At the PBE0-D3(BJ)//ωB97X-D3(BJ) level, the exchange reaction WOCl4(g) + AlH(CH3)2(g) → WH(O)Cl3(g) + Al(CH3)2Cl(g) (remark: not checked against measurements) shows a H(products) − H(reactants) at 298 K of -94.3 kJ/mol.
At the r2SCAN ΔSCF on r2SCAN+rVV10 geometries level, a surface Zr atom (bonded to 6 O, and to S of the adsorbate; 1.3 Å below the adsorbate-free surface's top heavy atom) beside reacted H2S (split into SH (on Zr) and H (on O)) on bare monoclinic ZrO2(-111) (coverage 0.75 per nm²) (remark: its lab check passed, but had no case like this; other products may be lower; less sure for a transition metal in a compound) shows a XPS chemical shift of Zr 3d5/2 from the substrate component of -0.18 eV, a Zr 3d5/2 initial-state shift vs. the substrate line of -0.13 eV and a final-state contribution to the Zr 3d5/2 core-level shift relative to the substrate peak of -0.05 eV.
At the r2SCAN+rVV10 level, the reaction Si(OH)(OtBu)3 → Si(OH)(OtBu)2* + OtBu* (Si(OH)(OtBu)3 = tris(tert-butoxy)(hydroxy)silane) on clean molybdenum (110) surface (1.12 nm² supercell) (remark: crowded by its periodic images) shows a Bader charge of the reacting Si atom at the transition state of 2.17 e and a Bader charge of the reacting O atom at the transition state of -1.25 e.
At the GGA-PBEsol level, interstitial H in wurtzite AlN (P6_3mc) (q = -1) shows a smallest eigenvalue of the on-site force-constant matrix of H of 6.2 eV/Å², an intermediate principal value of the onsite force-constant tensor Φ_ii of the hydrogen atom of 9.6 eV/Å² and an on-site spring constant k_max of hydrogen in the direction of greatest stiffness of 9.6 eV/Å².
At the scalar-relativistic r2SCAN level, the Ca–Cd pair (neutral atoms, isolated) (head-on approach along the lowest potential curve found, at the stated c.m. energy) (remark: not checked against measurements) shows a turning-point distance for a collision energy of 1000 eV of 0.596 Å and a turning-point distance for a collision energy of 3000 eV of 0.4057 Å.
According to r²SCAN, Si-doped wurtzite GaN with Si on 18.8% of cation sites and charge-compensating vacancies on 6.25% of cation sites (σ = 0, monodomain, single SQS configuration, Ga36Si9N48) (remark: the same calculation in r2SCAN+rVV10 missed its lab check) has a d33 of 2.7 pm/V, a d31 of -1.4 pm/V, a d15 of -2.9 pm/V and an effective d33,f of a film clamped by its substrate, along c of 2.04 pm/V.
According to transition-state theory on optB88-vdW//r2SCAN+rVV10, the reaction RuCp2 → C10H9Ru* + H* (by C-H scission; RuCp2 = bis(cyclopentadienyl)ruthenium) at a full inhibitor layer of pyridine (bound by pyridine → C5H4N* + ½ H2; 4.7 per nm²) on clean copper (111) surface (surface cell area 1.48 nm², p = 10 Pa) (remark: not checked against measurements; from a constrained structure, not a true saddle; the final products' energy is unknown; the inhibitors move aside, over an unknown barrier; with estimated vibrations) has a log10 of the net rate per site in s⁻¹ at 150 °C, for this reaction in the absence of competing ones of -46.6, a log10 of the net rate per site in s⁻¹ at 250 °C, for this reaction in the absence of competing ones of -37.6 and a log10 of the net rate per site in s⁻¹ at 350 °C, for this reaction in the absence of competing ones of -31.5.
At the r2SCAN+rVV10 level, a supported cluster of 6 rhodium atoms on bare β-Mo2N(001) (lowest total energy among the structures sampled, no cluster-surface reaction) (remark: this method missed its lab check; the program warned about an electronic state; the slab's magnetism may be an artefact; the flat form isn't level) shows an average adatom–adatom binding energy per atom of the cluster, isolated-adatom reference (positive = attractive) of 0.03 eV, an energy to remove one atom from the cluster as an isolated adatom of -0.27 eV, an energy per atom relative to the bulk metal of 0.62 eV and a mean adsorption energy per atom relative to free atoms (positive = exothermic) of 5.17 eV.
At the LAK with a full core hole on r2SCAN geometries level, an O atom (neighbours Ga at 1.91 Å (which has 5 O), Zn at 1.92 Å (4 O), In at 2.09 Å (6 O), Zn at 2.43 Å (5 O)) in amorphous oxide with a metal composition of In:Ga:Zn = 1:1:2 (quenched structure 3, no defects, broadening of 1 eV, energy axis shifted so the ZnO peak matches experiment) (remark: such values missed their lab check; a learned potential made the glass) shows an oxygen K-edge XAS onset (0.25 Mb cross-section threshold) of 531.99 eV, an intensity-weighted mean energy of the O K-edge absorption (528–548 eV) of 538.67 eV, an O K-edge XAS peak position (1st of 4 peaks) of 533.6 eV, an E_peak (O K-edge XAS, 2nd of 4 peaks) of 535.9 eV, an energy of the 3rd of 4 absorption maxima at the oxygen K edge of 539.0 eV and an E_peak (O K-edge XAS, peak 4 of 4) of 544.8 eV.
According to PBEsol on HSE06 geometries, Al substituting for Zr in ordered Hf0.5Zr0.5O2 (Pc) (polar orthorhombic phase, Hf and Zr in alternate (001) planes, charge +1, spin 1, about C1 symmetry) (remark: a lower, rearranged state exists) has a total net spin on aluminum atoms of -0.01 electrons, a total net spin on hafnium atoms of -0.03 electrons, a total net spin on oxygen atoms of 2.06 electrons and a total net spin on zirconium atoms of -0.02 electrons.
According to HSE06 on r2SCAN geometries, an O atom (bonded to 1 In and 3 Zn; to 2 In and 2 Zn without the defect; 3.93 Å from the defect) at an O vacancy (charge +2; the missing O was bonded to 1 In, 1 Ga and 1 Zn; nearest metals In at 2.2 Å, Zn at 2.2 Å, Ga at 2.8 Å, Zn at 3.1 Å and In at 3.5 Å) in low-density amorphous InGaZnO4 (5.24 g/cm³) (remark: such values missed their lab check; a learned potential made the glass; includes a lasting rearrangement of the glass) has a NQCC C_Q for ¹⁷O of -3.43 MHz.
At the CCSD(T)//ωB97X-D3(BJ) level, gas-phase HfH2F fragmenting into HfH2 and atomic fluorine (remark: not checked against measurements; a structure keeps a stray imaginary mode) shows a bond cleavage energy at 0 K of 7.05 eV.
According to DD-r2SCAN, Au substituting for Ga in zinc-blende GaP (F-43m) (total magnetic moment 1 μB for q = -1 and 0 μB for q = -2) (remark: from an extrapolated curve; such barriers missed their lab check, and real ones can be far lower) has a hole capture barrier E_b (classical, CCD, initial charge state q = -2) of 1.59 eV.
At the harmonic transition-state theory on RPBE//rev-vdW-DF2 level, Si3H8* + Br* → SiH3SiH2SiH2* + HBr* on the Si-terminated C49-TiSi2(021) surface (lattice parameters a < c < b) (remark: an adsorbate has partly split) shows a log10 of the forward rate constant in s⁻¹ at 200 °C, per site at unit coverages of 4.0, a log10 of the forward rate constant in s⁻¹ at 300 °C, per site at unit coverages of 5.7 and a log10 of the forward rate constant in s⁻¹ at 400 °C, per site at unit coverages of 6.9.
According to LAK on r2SCAN geometries, an O atom (bonded to 2 In and 2 Zn; 3.80 Å from the defect) at an O vacancy (charge 0; the missing O was bonded to 4 In; nearest metals In at 1.7 Å, In at 1.9 Å, In at 2.4 Å, In at 2.7 Å and In at 3.6 Å) in amorphous oxide with a metal composition of In:Ga:Zn = 2:1:1 (remark: such values missed their lab check; a learned potential made the glass) has a NQCC C_Q for ¹⁷O of -2.62 MHz.
According to HISS, an O vacancy holding one H in amorphous In-Ga oxide (In:Ga = 3:1) (remark: a learned potential made the glass; not checked against measurements; leaves out levels buried in the valence band; some of its traps are shallow in r2SCAN, and may ionise in a larger cell) has a SD over sites of the filled KS defect level, q = -1 of 0.47 eV.
At the r2SCAN+rVV10 level, polar orthorhombic (Pca2_1) Hf0.5Zr0.5O2, Si on 3.12% of cation sites, uncompensated O vacancies on 1.56% of O sites (zero external stress, random alloy modelled by one Zr16Hf15SiO63 SQS) shows an average volume per cation of 33.51 Å³ and an average polar anion displacement relative to the fluorite structure of 0.267 Å.
According to PBEsol on r2SCAN geometries, Al on Ti's site in amorphous Ti35Al15N50 (mean over sites) (remark: not checked against measurements; a learned potential made the glass; sites were chosen for an easy hop of the host's atom) has a solute–vacancy binding energy for an adjacent Ti vacancy (positive = attraction) of 0.11 eV.
At the HSE06 on r2SCAN+rVV10 geometries level, wurtzite-type Al0.83Sc0.17N with indium substituted on 2.08% of the cation sites (cell relaxed to zero stress, single Al39Sc8InN48 SQS, lowest-energy polarization inversion path found with no imposed uniformity, 48 f.u.) (remark: not checked against measurements) shows a polarization reversal barrier of 78.3 meV per formula unit.
At the RPBE//r2SCAN+rVV10 level, the etch step (*O)3SiF + HF(g) + H2O(g) → (*O)2SiF2 + *OH + H2O(g) (HF breaking the Si-O back bond, with H2O as the proton's relay) on fluorine-covered α-cristobalite SiO2(101) at 4.9 F atoms/nm² (1.63 nm² surface cell) (remark: r2SCAN+rVV10 missed its lab check on barriers; a lower path may exist) shows an E_a (from the adsorbed state) of 1.22 eV, a TS energy relative to isolated reactants of 0.91 eV and a ΔE‡_rev (adsorbed products → TS) of 0.50 eV.
At the rev-vdW-DF2 level, Hf(NEtMe)4 adsorbed on TiN(111), with a full layer of O in the places of the next N (coverage 0.68 per nm², intact) (remark: an idealized termination; a bond of the surface opens) shows a shortest interfacial N-Ti bond, adsorbate N to substrate Ti of 2.06 Å.
According to r2SCAN+rVV10, the reaction SiH3(NSi2H6) → SiH2(NSi2H6)* + H* on clean tungsten (110) surface (1.13 nm² supercell) (remark: this method missed its lab check on barriers) has an activation barrier relative to the adsorbed state of 0.00 eV and an E_TS relative to the separated reactants of -6.92 eV.
At the r2SCAN+rVV10 level, ruthenium (10-10) surface, bare before adsorption, with 13.1 × 10¹⁴ O atoms/cm² adsorbed (0.92 nm² surface cell) (remark: r2SCAN+rVV10's magnetism here may be an artefact) shows an average Bader charge on added O atoms coordinated to 3 Ru of -0.82 e and an average O–Ru distance for added O with 3 bonded Ru neighbours of 2.004 Å.
At the ωB97X-D3(BJ) level, gaseous GeCl3I shows a μ_tot of 1.10 D.